Calculated properties

Ag3Bi in Pmmn by MACE-MPA-0 (machine-learned potential) → B_0 61 GPa
HfPt2SSe5 in P3m1 by rVV10 → B_0 44 GPa